Computed values

Q: What does PET-OMat-S (machine-learned potential) give for an Y_Nb center in 1T-niobium diselenide (1 in 9) (remark: doubtful: it includes the strain energy of another functional's geometry)?
A: The substitution energy E_sub is -1.20 eV.

Task: estimate the LDA result for a neutral Te_i center in InGa3Te3S in No. 156 (32-atom cell, from the pure elements) (remark: doubtful: it includes the strain energy of another functional's geometry).
Answer: formation energy 1.53 eV

Q: What does PET-OMat-S (machine-learned potential) give for Mg2NiAg in No. 123?
A: The softest optical mode frequency at q = 0 (negative if unstable) is 107.9 1/cm.

Q: What does PBEsol give for a neutral v_Mo center (site 3 of 4) in W5Mo7 in No. 10 (24-atom cell)?
A: The density of states N(E) averaged over approximately EF ± 0.4 eV is 0.571 states/eV per atom.

Task: estimate the PBEsol result for the (110) surface of HfTiPdCu in P4mm (6.8 Å film).
Answer: work function Φ 4.34 eV

Task: estimate the vdW-DF3-opt2 result for the (11-20) surface of CaZnGe in P-6m2 (6.3 Å film).
Answer: work function Φ 4.26 eV

Q: What does MACE-MPA-0 (machine-learned potential) give for a Fe_Cd center in chalcopyrite cadmium germanium phosphide (1 in 8)?
A: The substitution energy E_sub is 0.76 eV.

Q: What does r2SCAN give for a neutral Ga_i center in LaYNi4Ga2 in No. 187 (32-atom cell, from the pure elements)?
A: The formation energy is 0.39 eV.

Q: What does r2SCAN give for Cs substituting for Rb in Rb2LiAlH6 in Fm-3m (1 in 8)?
A: The unit cell dimension a is 8.134 Å, the mean distance between the dopant and its 12 nearest neighbours is 2.959 Å and the relative variation of the volume per atom is 2.472 %.

Task: estimate the BEEF-vdW result for a neutral Si interstitial in Ba3Ga4Si2 in C2/m (27-atom cell).
Answer: density of states N(E) averaged over approximately EF ± 0.4 eV 0.438 states/eV per atom

Task: estimate the r²SCAN+rVV10 result for a (100) slab of CdHg2Zn2Se5 in No. 44 (4.2 Å film).
Answer: E_vac − E_CBM 3.84 eV

Task: estimate the r2SCAN result for a neutral Ni-on-Pt antisite (site 3 of 3) in Sr2Pt4NiGe3 in P-4m2 (30-atom cell).
Answer: density of states N(E) averaged over approximately EF ± 0.4 eV 0.673 states/eV per atom

Q: What does PBEsol give for Fe2PtNi in No. 119?
A: The formation energy is -0.10 eV per atom.

Q: What does r2SCAN give for a neutral v_C center (site 4 of 4) in Nb2MoAlC2 in No. 156 (48-atom cell)?
A: The average nearest-neighbor outward relaxation at the defect site is -0.043 Å and the maximum change in position of a host atom is 0.074 Å.

Task: estimate the HSE06 result for an In_Sn center (site 1 of 2) in Ni8AgCu4Sn3 in No. 47 (1 in 6) (remark: doubtful: it includes the strain energy of another functional's geometry).
Answer: substitution energy E_sub 0.33 eV

Q: What does r2SCAN give for an As_Si center in delta-FeAl3Si2 in No. 60 (1 in 8)?
A: The substitution energy E_sub is -0.01 eV.

Task: estimate the HSE06 result for a (100) slab of Ca3Pd2Au7 in No. 12 (13.5 Å film).
Answer: density of states N(E) averaged over approximately EF ± 0.2 eV 0.315 states/eV per atom

Task: estimate the PET-OMat-S (machine-learned potential) result for an As_Se center (site 3 of 3) in NbMoSe3Te in No. 164 (1 in 18) (remark: doubtful: it includes the strain energy of another functional's geometry).
Answer: substitution energy E_sub 1.15 eV

Task: estimate the HSE06 result for YAl4Sn in No. 216.
Answer: density of states N(E) averaged over approximately EF ± 0.4 eV 0.483 states/eV per atom

Q: What does PBEsol give for a neutral In_Ba center (site 2 of 2) in Ba3In2WO9 in No. 164 (45-atom cell, from the pure elements)?
A: The formation energy is 5.00 eV.

Task: estimate the r2SCAN result for the (110) surface of HfTa4Ir5 in P4/mmm (4.1 Å film).
Answer: work function Φ 4.33 eV

Task: estimate the rev-vdW-DF2 result for a (110) slab of ZrRuRhGa in No. 216 (4.4 Å film).
Answer: density of states N(E) averaged over approximately EF ± 0.2 eV 0.692 states/eV per atom

Task: estimate the vdW-DF-C09 result for Al2C in No. 194.
Answer: mean atomic volume 13.3 Å³ per atom

Task: estimate the r2SCAN result for a neutral Va_Au center (site 2 of 4) in VAu6Cu in No. 47 (32-atom cell).
Answer: average nearest-neighbor outward relaxation at the defect site -0.062 Å and maximum change in position of a host atom 0.119 Å